- zinc blende GaAs [F-43m], (Sn_Ga–O_As) defect complex, in the q = 0 charge state: r2SCAN meta-GGA Ga Bader charge averaged over 3 atoms located 2.5 Å from the center of the defect 0.90 e, As Bader charge averaged over 3 atoms located 3.6 Å from the center of the defect -0.70 e, As Bader charge averaged over 5 atoms located 3.9 Å from the center of the defect -0.67 e, As Bader charge averaged over 3 atoms located 4.6 Å from the center of the defect -0.66 e, Ga Bader charge averaged over 3 atoms located 5.7 Å from the center of the defect 0.67 e
- zinc-blende GaP [F-43m], O on P's site next to interstitial H, charge 0: r2SCAN meta-GGA Ga Bader charge (one atom, 6.0 Å from the defect center) 0.80 e